Calculated properties

r²SCAN run on Tb2Fe3Si5 in P4/mnc finished: E_form = -0.57 eV atom⁻¹
r²SCAN run on Mg2PdSi in P63/mmc finished: E_form = -0.44 eV atom⁻¹
r²SCAN run on SrCa5S6 in C2/m finished: E_form = -2.45 eV atom⁻¹
r²SCAN run on Sr2PtCu3Ge4 in P-4m2 finished: E_form = -0.47 eV atom⁻¹
r²SCAN run on Tb6PuO12 in R-3 finished: E_form = -3.69 eV atom⁻¹
r2SCAN+rVV10 run on Ta3WS8 in Imm2 finished: E_form = -1.13 eV atom⁻¹
r2SCAN+U+rVV10 run on Cu5PtCl12 in C2/m finished: E_form = -0.70 eV atom⁻¹
r2SCAN+rVV10 run on K2CuBr4 in P4/mmm finished: E_form = -1.29 eV atom⁻¹
r²SCAN run on Ca2ZnMoO6 in R3 finished: E_form = -2.57 eV atom⁻¹
r²SCAN run on BaRuO4F in P-1 finished: E_form = -1.90 eV atom⁻¹
r²SCAN run on Zn2GaAl3 in C2/m finished: E_form = 0.06 eV atom⁻¹
r²SCAN run on Ce2NpZrN6 in P21/c finished: E_form = -1.56 eV atom⁻¹
r²SCAN run on Sc4Ru2PdZn in R-3m finished: E_form = -0.66 eV atom⁻¹
r²SCAN run on Ba3In2Ga3 in P63/mmc finished: E_form = -0.54 eV atom⁻¹
r²SCAN run on CsNH2 in P1 finished: E_form = -0.39 eV atom⁻¹ [measured: CsNH2 (P4/nmm): formation enthalpy = -0.306 eV/atom (298 K)]
r²SCAN run on Ti3Ni2Pd2As4 in Pm finished: E_form = -0.76 eV atom⁻¹